Simulation summary

Crystal & Symmetry & Method & Remark & Result \\
\hline
selenium defect in Al27Ga21N48 & - & HSE (32% exact exchange) & - & energy over the unstrained binaries 11 meV per cation \\
GdGaGe & P-6m2, No. 187 & DFT (r2SCAN) & - & density 7.94 g/cm³; energy above competing phases 37 meV/atom; cohesive energy 4.27 eV/atom; states at Fermi level 0.24 per eV per atom \\
magnesium-doped CuAlO2 containing 50 mol% CuGaO2, with a dopant concentration of 10^19.9 cm⁻³, after growth in 10^−2 bar of hydrogen at 700 °C, copper share 1 and anion share 0.6 followed by annealing at 600 °C & - & r²SCAN & hydrogen from H2 or its compound with the anion, whichever gives it the lower chemical potential; an upper limit & log10 of the compensating charge per cm³ 12 \\
AcUO4 & C2/m & DFT (r2SCAN) & - & mean surface energy of the equilibrium shape 0.67 J/m²; share of the equilibrium shape on its main form of face 67 %; flatness of the equilibrium shape 1.06; elongation of the equilibrium shape 1.71; sphericity of the equilibrium shape 0.79; formation energy of a 5 nm particle -3.612 eV per atom \\
K2LiCuF4 & P4/mmm, No. 123 & DFT (r2SCAN) & - & hole self-trapping energy 0.77 eV; depth of the self-trapped hole's level 3.23 eV \\
YRuGe & Pnma & DFT (r2SCAN) & - & density 7.80 g/cm³; energy above competing phases 47 meV/atom; cohesive energy 5.53 eV/atom; states at Fermi level 0.77 per eV per atom \\
SrHF & P42/mmc & DD-RSH-CAM with spin-orbit coupling & - & calculated band gap 6.75 eV \\
bismuth zinc titanate & I4mm, No. 107 & r²SCAN+rVV10 & - & formation energy -2.01 eV per atom \\
Ru3P2 & P-3m1 & DFT (r2SCAN) & - & formation energy -0.56 eV per atom \\
BaPt2As2(001) surface & P4/mmm, No. 123 & DFT (r2SCAN) & - & surface energy 0.51 J/m² \\
Pd4PbGeAs2 & Imm2, No. 44 & r²SCAN+rVV10 & - & volume 17.9 Å³ per atom \\
La4NiN(021) surface & Cmc21, No. 36 & DFT (r2SCAN) & - & surface energy 0.68 J/m² \\